First-principles data

BeCo2O4 (space group Fd-3m, No. 227) was studied in PBE+U, where its heat of formation equals -1.8 eV/atom.

Tl4Ga4SSe7 (space group P3m1, No. 156) was studied in r²SCAN+D3(BJ), where its heat of formation equals -0.4 eV/atom.